Calculated properties

Nb2TeSe3I4 (space group P1) was studied in r2SCAN+D4, where its calculated lowest direct bandgap equals 1.25 eV.
Within DFT-r2SCAN, a (5 0 1) slab of MgW₂N₄ (space group Pnnm, orthorhombic) is found to have a work function Φ of 4.78 eV.
Within DFT-r2SCAN, LuIn(BO₃)₂ (space group R3̄, rhombohedral) is found to have a cell volume per atom of 10.9 Å3/atom.
Within DFT-r2SCAN, a (3 0 1) slab of PbSi₁₇O₃₆ (space group I4̄, tetragonal) (remark: perhaps lowered by a distortion) is found to have a surface energy γ of 1.78 J/m².
Within r2SCAN+rVV10, RhAsSe (space group P2₁3, cubic) is found to have a formation energy of -0.68 eV per atom.
In experiments on AlP (cubic, F-43m), the band gap is 2.4 eV (298 K). AlP (space group Pbam) was studied in DFT-HSE06, where its calculated energy band gap equals 1.82 eV.
Within PET-OMAD, anharmonic (SCPH), on a structure that the potential relaxed and DFT didn't, Y4Ta12O35S (space group Cm) (temperature: 300) is found to have a static frequency of the softest supercell mode at 300 K from SCPH with an MLIP of 43 1/cm, a lowest static phonon frequency among unit-cell-doubling modes at 300 K from SCPH using a machine-learning interatomic potential of 43 1/cm, a static frequency of the lowest-lying zone-centre optic mode, provided it is polar, at 300 K by SCPH with a machine-learning interatomic potential of 49 1/cm, a SCPH anharmonicity parameter σ at T = 300 K with quantum nuclear motion, using a machine-learning interatomic potential of 0.23, a vibrational contribution to the free energy at 300 K by SCPH with a machine-learned force field (MLFF) of 37.5 meV per atom and a temperature above which the structure is dynamically stable by SCPH with a machine-learning interatomic potential of 0.0 K.
Within the study of a molecule's splitting in DFT (r2SCAN, on a path from the gas that only a learned potential relaxed), the (103) surface of Na3Sr2TaO6 (space group Fddd) (remark: on (103)) is found to have an energy barrier for dissociating gaseous H₂ on the surface (r²SCAN) of 0 eV.
A (1 0 1) slab of LaPt₂Au₃ (space group Imm2, orthorhombic) was studied in DFT (LDA), where its surface energy γ equals 1.45 J/m².
A (2 1 2) slab of VIr₄Zn₃ (space group Pmmn, orthorhombic) was studied in DFT-r2SCAN, where its surface energy γ equals 2.21 J/m².
Within DFT-HSE06, Be4Si3C5 (space group I-4m2) is found to have a calculated lowest direct bandgap of 1.98 eV.
CsLa5Ge2Te4 (space group P21/m) was studied in DFT-r2SCAN, where its magnetization M equals 0.00 μ_B/atom.
A (1 0 0) slab of TaNb₅Se₈ (space group Pm, monoclinic) was studied in DFT-r2SCAN, where its surface energy γ equals 0.61 J/m².
K3Pd8Hg (space group R3m) was studied in BEEF-vdW, where its magnetization M equals 0.00 μ_B/atom.
A (112̄0) slab of Bi₆SeO₁₂ (space group R3̄, rhombohedral) was studied in DFT-r2SCAN, where its valence band maximum below the vacuum level equals 4.95 eV.
Within r2SCAN+rVV10, a (0 1 1̄) slab of HgVO₃ (space group P1̄, triclinic) is found to have a valence band maximum below the vacuum level of 7.45 eV.
Within DFT-r2SCAN, Th₇UCo₄Si₁₀ (space group Amm2, orthorhombic) (remark: the magnetic order is undecided) is found to have a magnetization M of 0.07 μ_B/atom.
AgPb₂Nb₃O₁₀ (space group Imm2, orthorhombic) was studied in DFT-HSE06, where its calculated band-gap energy (incl. SOC) equals 2.52 eV.
Within DFT-r2SCAN, Zr35TiNi11BiN12 (space group Pmm2) is found to have a formation energy of -1.02 eV per atom.
Cs7O2Te (space group I4/mmm) was studied in r2SCAN+rVV10, where its magnetization M equals 0.00 μ_B/atom.
Within r2SCAN+D4, a (011̄2) slab of GaTe₃ (space group P3̄m1, trigonal) (remark: perhaps lowered by a distortion) is found to have a surface energy γ of 0.19 J/m².
Ca4Tc5O20 (space group C2/c) was studied in DFT-r2SCAN, where its cell volume per atom equals 13.6 Å3/atom.
NaLiCaI₄ (space group P4₁22, tetragonal) was studied in PBEsol, at the ground state's structure, where its estimated E_C − E_5d(Ce³⁺) equals 2.00 eV.
BeSi₄O₉ (space group C2, monoclinic) was studied in DFT-HSE06, where its HSE06 Fermi surface complexity factor for electrons equals 1, its smallest principal electron effective mass (HSE06) equals 0.50 mₑ, its HSE06 electron effective mass along the heaviest direction equals 0.53 mₑ, its minimum vertical separation between the two lowest conduction bands near the CBM (HSE06) equals 1.51 eV, its assured Fermi surface complexity factor for electrons from HSE06 equals 1 and its assured electron density-of-states effective mass (HSE06) equals 0.51 mₑ.